* Co5Cu2Al7 (space group #123): DFT-PBEsol average volume per atom 11.7 Å3/atom